First-principles data

Calculations on CoMnWO6 (P-31c, #163) (temperature: 600 K) with r²SCAN+U yield a lattice thermal conductivity along the a axis within a single 100 nm grain of 3.0 W/(m·K), a lattice thermal conductivity along the b axis within a single 100 nm grain of 3.0 W/(m·K) and an intragrain lattice thermal conductivity along c for a grain size of 100 nm of 2.0 W/(m·K). Calculations on Nd2HfS5 (Pnma) (at 600 K) with r²SCAN yield a lattice thermal conductivity along the a axis within a single 100 nm grain of 1.0 W/(m·K), a lattice thermal conductivity along the b axis within a single 100 nm grain of 1.6 W/(m·K) and an intragrain lattice thermal conductivity along c for a grain size of 100 nm of 1.4 W/(m·K). With r²SCAN, we obtain for ZnGa2Se2S2 (C2, #5) (temperature: 300 K) a lattice thermal conductivity along the a axis within a single 100 nm grain of 4.3 W/(m·K), a lattice thermal conductivity along the b axis within a single 100 nm grain of 5.5 W/(m·K) and an intragrain lattice thermal conductivity along c for a grain size of 100 nm of 4.3 W/(m·K). With r²SCAN+rVV10, we obtain for Ba6SbP3 (P2_1/m, #11) (temperature: 600 K) a lattice thermal conductivity along the a axis within a single 100 nm grain of 0.43 W/(m·K), a lattice thermal conductivity along the b axis within a single 100 nm grain of 0.74 W/(m·K) and an intragrain lattice thermal conductivity along c for a grain size of 100 nm of 0.54 W/(m·K). With r²SCAN, we obtain for Sb3O4F (P21/c) (at 600 K) a lattice thermal conductivity along the a axis within a single 100 nm grain of 0.87 W/(m·K), a lattice thermal conductivity along the b axis within a single 100 nm grain of 0.73 W/(m·K) and an intragrain lattice thermal conductivity along c for a grain size of 100 nm of 0.87 W/(m·K). With r²SCAN, we obtain for monazite PrPO4 (temperature: 300 K) a lattice thermal conductivity along the a axis within a single 100 nm grain of 3.5 W/(m·K), a lattice thermal conductivity along the b axis within a single 100 nm grain of 2.6 W/(m·K) and an intragrain lattice thermal conductivity along c for a grain size of 100 nm of 3.1 W/(m·K). Calculations on CaCo2F6 (P-31m, #162) (temperature: 300 K) with r²SCAN+U yield a lattice thermal conductivity along the a axis within a single 100 nm grain of 4.9 W/(m·K), a lattice thermal conductivity along the b axis within a single 100 nm grain of 4.9 W/(m·K) and an intragrain lattice thermal conductivity along c for a grain size of 100 nm of 3.6 W/(m·K). Calculations on SrMg3TiN4 (Cm, #8) (temperature: 300 K) with r²SCAN yield a lattice thermal conductivity along the a axis within a single 100 nm grain of 4.5 W/(m·K), a lattice thermal conductivity along the b axis within a single 100 nm grain of 9.2 W/(m·K) and an intragrain lattice thermal conductivity along c for a grain size of 100 nm of 4.2 W/(m·K). Calculations on SbB2O4F (P3_2, #145) (temperature: 600 K) with r²SCAN yield a lattice thermal conductivity along the a axis within a single 100 nm grain of 1.2 W/(m·K), a lattice thermal conductivity along the b axis within a single 100 nm grain of 1.2 W/(m·K) and an intragrain lattice thermal conductivity along c for a grain size of 100 nm of 2.3 W/(m·K). Calculations on Ga2Te5 (Cmc2_1, #36) (temperature: 300 K) with r²SCAN+rVV10 yield a lattice thermal conductivity along the a axis within a single 100 nm grain of 4.3 W/(m·K), a lattice thermal conductivity along the b axis within a single 100 nm grain of 0.89 W/(m·K) and an intragrain lattice thermal conductivity along c for a grain size of 100 nm of 0.42 W/(m·K). With r²SCAN+rVV10, we obtain for IrTe6Br3 (R-3c, #167) (temperature: 300 K) a lattice thermal conductivity along the a axis within a single 100 nm grain of 0.37 W/(m·K), a lattice thermal conductivity along the b axis within a single 100 nm grain of 0.37 W/(m·K) and an intragrain lattice thermal conductivity along c for a grain size of 100 nm of 1.9 W/(m·K). With r²SCAN+rVV10, we obtain for CaLaAsTe (R3m) (at 300 K) a lattice thermal conductivity along the a axis within a single 100 nm grain of 4.2 W/(m·K), a lattice thermal conductivity along the b axis within a single 100 nm grain of 4.2 W/(m·K) and an intragrain lattice thermal conductivity along c for a grain size of 100 nm of 2.8 W/(m·K). With r²SCAN+rVV10, we obtain for Ho2Se3 (Fddd, #70) (temperature: 600 K) a lattice thermal conductivity along the a axis within a single 100 nm grain of 1.1 W/(m·K), a lattice thermal conductivity along the b axis within a single 100 nm grain of 1.0 W/(m·K) and an intragrain lattice thermal conductivity along c for a grain size of 100 nm of 1.1 W/(m·K). Calculations on Mn2CrVSe6 (R3) (at 600 K) with r²SCAN (remark: metallic, and in good metals electrons carry most of the heat; the lattice part leaves out scattering by electrons, so may be too high) yield a lattice thermal conductivity along the a axis within a single 100 nm grain of 1.7 W/(m·K), a lattice thermal conductivity along the b axis within a single 100 nm grain of 1.7 W/(m·K) and an intragrain lattice thermal conductivity along c for a grain size of 100 nm of 2.3 W/(m·K). With r²SCAN, we obtain for BaIn2Si3O10 (P21/m) (at 300 K) a lattice thermal conductivity along the a axis within a single 100 nm grain of 2.5 W/(m·K), a lattice thermal conductivity along the b axis within a single 100 nm grain of 2.4 W/(m·K) and an intragrain lattice thermal conductivity along c for a grain size of 100 nm of 3.0 W/(m·K). With r²SCAN, we obtain for RhF4 (Fdd2, #43) (temperature: 600 K) a lattice thermal conductivity along the a axis within a single 100 nm grain of 2.0 W/(m·K), a lattice thermal conductivity along the b axis within a single 100 nm grain of 2.5 W/(m·K) and an intragrain lattice thermal conductivity along c for a grain size of 100 nm of 1.2 W/(m·K). With r²SCAN, we obtain for Y2TeO6 (P21/c) (at 600 K) a lattice thermal conductivity along the a axis within a single 100 nm grain of 2.2 W/(m·K), a lattice thermal conductivity along the b axis within a single 100 nm grain of 2.1 W/(m·K) and an intragrain lattice thermal conductivity along c for a grain size of 100 nm of 1.3 W/(m·K). Calculations on BaCuSi2P3 (P21/m) (at 300 K) with r²SCAN yield a lattice thermal conductivity along the a axis within a single 100 nm grain of 1.4 W/(m·K), a lattice thermal conductivity along the b axis within a single 100 nm grain of 1.7 W/(m·K) and an intragrain lattice thermal conductivity along c for a grain size of 100 nm of 0.92 W/(m·K). Calculations on In2S3 (Cmc2_1, #36) (temperature: 300 K) with r²SCAN+rVV10 yield a lattice thermal conductivity along the a axis within a single 100 nm grain of 2.9 W/(m·K), a lattice thermal conductivity along the b axis within a single 100 nm grain of 0.53 W/(m·K) and an intragrain lattice thermal conductivity along c for a grain size of 100 nm of 2.6 W/(m·K). With r²SCAN, we obtain for Mg2ZnSb2 (P3m1, #156) (temperature: 300 K) a lattice thermal conductivity along the a axis within a single 100 nm grain of 1.3 W/(m·K), a lattice thermal conductivity along the b axis within a single 100 nm grain of 1.3 W/(m·K) and an intragrain lattice thermal conductivity along c for a grain size of 100 nm of 0.79 W/(m·K). Calculations on Sr6Y2Al4O15 (C2) (at 300 K) with r²SCAN yield a lattice thermal conductivity along the a axis within a single 100 nm grain of 1.1 W/(m·K), a lattice thermal conductivity along the b axis within a single 100 nm grain of 1.0 W/(m·K) and an intragrain lattice thermal conductivity along c for a grain size of 100 nm of 1.1 W/(m·K). With r²SCAN, we obtain for TlPt2S3 (P-3m1, #164) (temperature: 300 K) a lattice thermal conductivity along the a axis within a single 100 nm grain of 2.4 W/(m·K), a lattice thermal conductivity along the b axis within a single 100 nm grain of 2.4 W/(m·K) and an intragrain lattice thermal conductivity along c for a grain size of 100 nm of 0.26 W/(m·K). With r²SCAN, we obtain for Gd2Si2O7 (C2/m, #12) (temperature: 600 K) a lattice thermal conductivity along the a axis within a single 100 nm grain of 3.4 W/(m·K), a lattice thermal conductivity along the b axis within a single 100 nm grain of 1.7 W/(m·K) and an intragrain lattice thermal conductivity along c for a grain size of 100 nm of 2.3 W/(m·K). Calculations on Hg2SiTe4 (I-4) (at 300 K) with r²SCAN+rVV10 yield a lattice thermal conductivity along the a axis within a single 100 nm grain of 0.77 W/(m·K), a lattice thermal conductivity along the b axis within a single 100 nm grain of 0.77 W/(m·K) and an intragrain lattice thermal conductivity along c for a grain size of 100 nm of 0.41 W/(m·K).